Computed values

| crystal | system | functional | N Bader charge q (ground state) [e] | change in N Bader charge relative to the perfect crystal [e] |
|---|---|---|---|---|
| GaN (gallium(III) nitride) | complex formed by an Al substitutional on Ga and a Li substitutional on Ga, charge -2, atom: N with 1 Al at 1.82 Å, 2 Ga at 1.88 to 1.89 Å and 1 Li at 2.05 Å, 1.8 Å from the defect | r²SCAN | -1.88 | -0.27 |